Within PBE, PdNiGeSi in P21/m (+1.5% biaxial strain in the (001) plane) is found to have a volume of 15 Å³ per atom.